With r2SCAN, we obtain for tetragonal B1 I4 Li1 (space group I-4, no. 82) an electronic dielectric constant of 3.72.
Calculations on ThCr2Si2-type BaRu<sub>2</sub>As<sub>2</sub> with r²SCAN+rVV10 yield an atomic volume of 21.1 A^3/atom.
With r2SCAN, we obtain for monoclinic Ca1 O8 P2 Th1 (space group Pc, no. 7) a calculated smallest direct gap of 5.07 eV.
With r²SCAN+rVV10, we obtain for orthorhombic Ca2 Sb2 Te1 Yb2 (space group P2<sub>1</sub>2<sub>1</sub>2<sub>1</sub>, no. 19) a calculated smallest direct gap of 0.55 eV.
With r2SCAN, we obtain for monoclinic Cl1 O3 Ti1 Y1 (space group C2/m, no. 12) a ΔH<sub>f</sub> of -3.35 eV atom⁻¹.
With r2SCAN, we obtain for cubic Pt1 Sb1 Y1 (space group F-43m, no. 216) a net magnetization of 0.00 μB/atom.
With r²SCAN+rVV10 with independent particles and r²SCAN+rVV10's gap, we obtain for tetragonal Br4 O1 W1 (space group I4, no. 79) an IPA optical dielectric constant of 8.06 and a spread in the absorption edge across light polarizations of 0.41 eV.
With r2SCAN, we obtain for antiperovskite Ni<sub>3</sub>CdC a volumetric mass density of 8.92 g/cm3, a signed distance to the hull of all other phases (positive above) of 27 meV/atom, a cohesive energy of 4.51 eV atom⁻¹ and a DOS at the Fermi level of 0.88 per eV per atom.
Calculations on rhombohedral Ba2 Pt1 Te1 (space group R-3m, no. 166) with r2SCAN yield an electronic dielectric constant of 7.43.
Calculations on monoclinic Cl2 In2 Se1 Te1 (space group Cm, no. 8) with optB86b-vdW yield an atomic volume of 31.0 A^3/atom.
Calculations on tetragonal N2 Sc1 Zr1 (space group P4/mmm, no. 123) with PBEsol yield an electrical resistivity of a square nanowire 8 nm wide at 300 K of 18.3 micro-ohm cm.
Calculations on rhombohedral H1 K1 S1 (space group R3m, no. 160) with r²SCAN+rVV10 yield a ΔH<sub>f</sub> of -0.92 eV atom⁻¹. Experimentally, H1 K1 S1 (R-3m) has a formation enthalpy of -265.1 kJ/mol (298 K).
Calculations on RbAsN2 (space group I-42d) with r2SCAN yield an atomic volume of 15.5 A^3/atom.
With phonons alone in PBEsol, at 300 K, we obtain for Sr2PtH6 (space group Fm-3m) an electron mean free path at 300 K of 3.4 nm.
Calculations on orthorhombic Ba2 Ge1 (space group Pnma, no. 62) (temperature: 300) with Boltzmann equation in PET-MAD, on a structure that the potential relaxed and DFT didn't yield an orientationally averaged κ<sub>ph</sub> at T = 300 K from the BTE with MLIP force constants of 0.73 W m⁻¹ K⁻¹, a lattice contribution to the thermal conductivity at 300 K, maximum over all directions (Boltzmann transport, machine-learnt potential) of 0.75 W m⁻¹ K⁻¹, a smallest eigenvalue of κ<sub>lat</sub> (ML potential, phonon BTE, T = 300 K) of 0.71 W m⁻¹ K⁻¹, a κ<sub>ph</sub> anisotropy ratio (max/min, 300 K, MLFF + BTE) of 1.05, a direction-averaged LTC in the isotopically pure limit at 300 K (MLP-based phonon BTE) of 0.73 W m⁻¹ K⁻¹ and an avg. phonon linewidth/frequency (300 K, BTE, ML potential) of 4.2 %.
Calculations on trigonal F6 K2 Pb1 (space group P-3m1, no. 164) with r2SCAN yield an atomic volume of 15.9 A^3/atom.